First-principles data

- In-Ga-O in the amorphous phase (In:Ga at. ratio 3:1), O vacancy with one H 2.6 Å away (charge 0; as H on metal; the missing O was bonded to 2 In and 1 Ga; the metals nearest to the vacant site are Ga at 1.9 Å, In at 2.3 Å, In at 2.3 Å, Ga at 3.0 Å and In at 3.4 Å): hybrid DFT (HSE06) (remark: not checked against measurements; a learned potential made the glass) ΔE vs. the mean of the q+1 and q−1 charge states (state q never stable if ΔE > 0) 1.61 eV
- amorphous multicomponent oxide with In, Ga and Zn cations in a mole ratio of 5:1:6, interstitial H (charge 0; as H on metal; nearest metals Zn at 1.7 Å, In at 2.5 Å, Zn at 3.1 Å, In at 3.1 Å and In at 3.3 Å): hybrid DFT (HSE06) (remark: not checked against measurements; a learned potential made the glass; the structure isn't a minimum in HSE06) energy gained per defect on disproportionation into the two neighbouring charge states, positive if this form is never stable, hydride only at -1 1.99 eV
- amorphous multicomponent oxide with In, Ga and Zn cations in a mole ratio of 2:1:2, O vacancy holding one H (charge 0; as H on metal; the missing O was bonded to 2 In and 1 Ga; nearest metals Ga at 1.6 Å, In at 1.7 Å, Ga at 3.3 Å, In at 3.4 Å and Zn at 3.5 Å): hybrid DFT (HSE06) (remark: not checked against measurements; a learned potential made the glass; it may ionize in a larger cell) ΔE vs. the mean of the q+1 and q−1 charge states (state q never stable if ΔE > 0) 1.13 eV
- amorphous multicomponent oxide with In, Ga and Zn cations in a mole ratio of 1:3:6, interstitial H (charge 0; as H on metal; nearest metals Zn at 1.8 Å, Zn at 1.8 Å, Ga at 2.4 Å, Ga at 2.7 Å and Zn at 3.0 Å): hybrid DFT (HSE06) (remark: not checked against measurements; a learned potential made the glass; the structure isn't a minimum in HSE06) energy gained per defect on disproportionation into the two neighbouring charge states, positive if this form is never stable, hydride only at -1 2.40 eV